Computed values

Within rev-vdW-DF2//r2SCAN+rVV10, the reaction 1/2 H2(g) → H(surface) on 4H-SiC(0001), with one H on each top Si atom, after adsorbing 12.2 H per nm² (0.98 nm² cell) (remark: r2SCAN+rVV10 missed its lab check on metals; a rebuilt layer, which a real surface needn't reach; on the hexagonally stacked one of this polytype's two terraces) is found to have an average ΔE of reaction over the coverage range from zero to the present coverage of 0.18 eV and an avg. reaction energy, initial coverage 8.1 nm⁻², final coverage as stated of 0.22 eV.